We ran LAK on r2SCAN geometries on a Ga atom (bonded to 4 O; 2.65 Å from the defect) at interstitial H (charge -1; as a hydroxyl; nearest metals Ga at 2.3 Å, Ga at 2.5 Å, Ga at 2.5 Å, Ga at 2.6 Å and In at 3.0 Å) in amorphous In-Ga oxide (In:Ga = 1:2) (remark: such values missed their lab check; a learned potential made the glass; metals trap two of the electrons, and in HSE06 such forms are almost never as stable as charge +1; includes a lasting rearrangement of the glass; the sign means little, as η is near 1) and found that its C_Q(⁷¹Ga) is -24.7 MHz. We ran DFT (r2SCAN) on a Ga atom (bonded to 5 O; 3.77 Å from the defect) at an O vacancy holding one H (charge +1; as H on metal; the missing O was bonded to 3 Ga; nearest metals Ga at 2.0 Å, Ga at 2.0 Å, Ga at 2.2 Å, Ga at 3.1 Å and Ga at 3.3 Å) in Ga2O3 (amorphous) (remark: such values missed their lab check; a learned potential made the glass) and found that its C_Q(⁷¹Ga) is 28.9 MHz and its ηQ is 0.86. When a Ga atom (bonded to 4 O at 1.82 to 1.88 Å) (the higher in coupling of 2 such) in amorphous In-Ga-Zn oxide (In:Ga:Zn = 1:4:1) (defect-free, quenched sample 5) is calculated with HSE06 on r2SCAN geometries (remark: such values missed their lab check; a learned potential made the glass), the C_Q(⁷¹Ga) is 11.3 MHz. We ran HSE06 on r2SCAN geometries on a Ga atom (bonded to 5 O; 3.70 Å from the defect) at interstitial H (charge -1; as H on metal; nearest metals In at 1.8 Å, Zn at 1.9 Å, Ga at 2.7 Å, Zn at 2.8 Å and In at 3.6 Å) in amorphous InGaZnO_x (In/Ga/Zn molar ratio 2/1/2) (remark: such values missed their lab check; a learned potential made the glass; usually not the lowest form at this charge; includes a lasting rearrangement of the glass; the sign means little, as η is near 1) and found that its C_Q(⁷¹Ga) is 16.2 MHz. When a Ga atom (bonded to 4 O; 3.38 Å from the defect) at an O vacancy holding one H (charge +1; as H on metal; the missing O was bonded to 2 Ga and 1 Zn; nearest metals Ga at 1.5 Å, Ga at 2.1 Å, Zn at 2.3 Å, Ga at 3.3 Å and Ga at 3.4 Å) in amorphous Ga-Zn oxide (Ga:Zn = 1:1) is calculated with HSE06 on r2SCAN geometries (remark: such values missed their lab check; a learned potential made the glass; the sign means little, as η is near 1), the C_Q(⁷¹Ga) is 12.4 MHz. We ran LAK on r2SCAN geometries on a Ga atom (bonded to 4 O; 3.82 Å from the defect) at an O vacancy (charge 0; the missing O was bonded to 3 Ga; nearest metals Ga at 1.5 Å, Ga at 1.5 Å, Ga at 3.4 Å, Ga at 3.7 Å and Ga at 3.7 Å) in amorphous indium gallium oxide with an atomic In:Ga ratio of 1:5 (remark: such values missed their lab check; a learned potential made the glass; includes a lasting rearrangement of the glass) and found that its C_Q(⁷¹Ga) is 23.1 MHz. We ran DFT (r2SCAN) on a Ga atom (bonded to 4 O; 3.42 Å from the defect) at interstitial H (charge +1; as a hydroxyl; nearest metals Ga at 2.5 Å, Ga at 2.5 Å, Ga at 2.8 Å, Zn at 3.1 Å and Zn at 3.3 Å) in amorphous gallium zinc oxide with an atomic Ga:Zn ratio of 5:1 (remark: such values missed their lab check; a learned potential made the glass) and found that its C_Q(⁷¹Ga) is 20.7 MHz and its ηQ is 0.10. When a Ga atom (bonded to 5 O; 3.90 Å from the defect) at an O vacancy with one H 2.1 Å away (charge -1; as H on metal; the missing O was bonded to 1 In and 2 Ga; the metals nearest to the vacant site are Ga at 1.6 Å, Ga at 1.6 Å, In at 2.3 Å, Ga at 3.5 Å and Ga at 3.8 Å) in amorphous InGaZnO_x (In/Ga/Zn molar ratio 2/3/1) is calculated with HSE06 on r2SCAN geometries (remark: such values missed their lab check; a learned potential made the glass; metals trap two of the electrons, and in HSE06 such forms are almost never as stable as charge +1), the C_Q(⁷¹Ga) is -37.1 MHz. We ran LAK on r2SCAN geometries on a Ga atom (bonded to 4 O; 3.46 Å from the defect) at an O vacancy (charge 0; the missing O was bonded to 1 Ga and 2 Zn; nearest metals Ga at 1.5 Å, Zn at 1.5 Å, Zn at 1.9 Å, Ga at 3.0 Å and Zn at 3.3 Å) in amorphous Ga-Zn oxide (Ga:Zn = 1:2) (remark: such values missed their lab check; a learned potential made the glass) and found that its C_Q(⁷¹Ga) is -7.2 MHz. We ran HSE06 on r2SCAN geometries on a Ga atom (bonded to 4 O at 1.81 to 1.87 Å) (the lower in coupling of 2 such) in amorphous gallium zinc oxide with an atomic Ga:Zn ratio of 2:1 (defect-free quenched configuration #7) (remark: such values missed their lab check; a learned potential made the glass; the sign means little, as η is near 1) and found that its C_Q(⁷¹Ga) is 8.7 MHz. When a Ga atom (bonded to 4 O; 3.80 Å from the defect) at an O vacancy holding one H (charge +1; as H on metal; the missing O was bonded to 1 Ga and 2 Zn; nearest metals Zn at 1.7 Å, Zn at 1.8 Å, Ga at 2.9 Å, Zn at 3.0 Å and Zn at 3.5 Å) in amorphous Ga-Zn oxide (Ga:Zn = 1:5) is calculated with LAK on r2SCAN geometries (remark: such values missed their lab check; a learned potential made the glass), the C_Q(⁷¹Ga) is 22.7 MHz. We ran HSE06 on r2SCAN geometries on a Ga atom (neighbours O at 1.82, 1.88 and 1.94 Å; H at 1.55 Å; nearest metal In at 2.75 Å; 1.55 Å from the defect) at interstitial H (charge -1; as H on metal; nearest metals Ga at 1.6 Å, In at 2.3 Å, In at 3.0 Å, Ga at 3.4 Å and In at 3.5 Å) in amorphous indium gallium oxide with an atomic In:Ga ratio of 3:1 (remark: such values missed their lab check; a learned potential made the glass; usually not the lowest form at this charge; includes a lasting rearrangement of the glass) and found that its C_Q(⁷¹Ga) is -26.2 MHz and its ηQ is 0.52. We ran DFT (r2SCAN) on a Ga atom (bonded to 4 O; 2.67 Å from the defect) at an O vacancy with one H 2.6 Å away (charge -1; as H on metal; the missing O was bonded to 2 In and 1 Ga; the metals nearest to the vacant site are Ga at 1.6 Å, In at 1.9 Å, In at 2.0 Å, Ga at 3.6 Å and In at 3.7 Å) in amorphous In-Ga oxide (In:Ga = 1:1) (remark: such values missed their lab check; a learned potential made the glass; metals trap two of the electrons, and in HSE06 such forms are almost never as stable as charge +1) and found that its C_Q(⁷¹Ga) is -22.0 MHz and its ηQ is 0.22.